First-principles data

Compound, Space group, Method, Remark, Highest optical phonon frequency at Γ [1/cm]
Zr2CuAl, P4/mmm, SOGGA, without LO-TO splitting, 303
Al4Rh3Pt, Im-3m, MACE-MPA-0 (machine-learned potential), without LO-TO splitting, 301